Calculated properties

compound  case  functional  remark  result
freestanding ZrO2 membrane with (011) faces and 8 cation layers, derived from the polar oIII polymorph (Pca2_1)  polar axis along c, 1 HF adsorbed on each surface per 38 Å² cell  r2SCAN+rVV10  not checked against measurements; it may have no barrier to the lower form; sensitive to the arrangement of H; only metastable; the k-mesh can miss a band edge  ionisation energy (polarization's positive face) 6.55 eV; ionisation energy (polarization's negative face) 8.34 eV; electron affinity (polarization's positive face) 3.16 eV; electron affinity (polarization's negative face) 4.96 eV; calculated band gap (counting any surface states) 3.39 eV
freestanding Hf0.5Zr0.5O2 membrane with (001) faces and 4 cation layers, derived from the polar oIII polymorph (Pca2_1)  polar axis [001], Hf planes alternating with Zr planes, 1×2 cell, 1 × (O²⁻ adsorbed on the + face, O²⁻ removed from the − face) per 53 Å² cell  r2SCAN+rVV10  not checked against measurements; it may have no barrier to the lower form; only metastable; the k-mesh can miss a band edge  ionisation energy (polarization's positive face) 7.93 eV; ionisation energy (polarization's negative face) 7.21 eV; electron affinity (polarization's positive face) 4.19 eV; electron affinity (polarization's negative face) 3.46 eV; calculated band gap (counting any surface states) 3.75 eV
freestanding HfO2 membrane with (100) faces and 8 cation layers, derived from the tetragonal P42/nmc polymorph  indices based on a 3.6 × 3.6 × 5.2 Å unit cell, F substituted for 1 O per 37 Å² on each face, 2 F per O removed  one-shot HSE06 on r2SCAN+rVV10 orbitals and geometries  not checked against measurements; it may have no barrier to the lower form; only metastable; the k-mesh can miss a band edge  ionisation energy (face with the higher vacuum level) 9.72 eV; ionisation energy (face with the lower vacuum level) 9.09 eV; electron affinity (face with the higher vacuum level) 3.77 eV; electron affinity (face with the lower vacuum level) 3.14 eV; calculated band gap (counting any surface states) 5.95 eV
anatase TiO2 (112) (bulk I41/amd, free-standing slab, 6 cation layers)  NH-for-O exchange at a coverage of 1 per 29 Å² on each surface  HSE06 on r2SCAN+rVV10 geometries  not checked against measurements; sensitive to the arrangement of H; the k-mesh can miss a band edge  ionisation energy (mean of both faces) 7.19 eV; electron affinity (mean of both faces) 4.08 eV; calculated band gap (counting any surface states) 3.11 eV
a free-standing (0001) film of 6 cation layers cut from wurtzite (P63mc) AlN  2×2 cell, with 2 × (F⁻ added on the positive face and H⁺ added on the negative face) per 33 Å² cell  r2SCAN+rVV10  not checked against measurements; sensitive to the arrangement of H; the k-mesh can miss a band edge  ionisation energy (polarization's positive face) 5.57 eV; ionisation energy (polarization's negative face) 5.06 eV; electron affinity (polarization's positive face) 4.49 eV; electron affinity (polarization's negative face) 3.98 eV; calculated band gap (counting any surface states) 1.08 eV